formula, space group, system, theory, remark, net p spin on the atom (in its PAW sphere) [electrons]
monoclinic HfO2, -, "arsenic replacing hafnium, charge 0, spin 1/2, about C1 symmetry, nucleus: O with 3 Hf at 2.09 to 2.20 Å and 1 As at 2.40 Å, 2.4 Å from the atom with the most spin", HSE06, this charge is never the stable one, 0.048
α-quartz SiO2, "P3221, No. 154", "iridium replacing silicon, charge -3, spin 1, about C1 symmetry, nucleus: O with 2 Si at 1.58 to 1.68 Å, 3.23 Å from the atom with the most spin", HSE06, the ground state is unsure, 0.008
alpha-Al2O3, R-3c, "As on O's site, charge 0, spin 1/2, about C2 symmetry, nucleus: O with 4 Al at 1.80 to 2.17 Å, 2.82 Å from the atom with the most spin, mean of 2 alike", HSE06, -, 0.008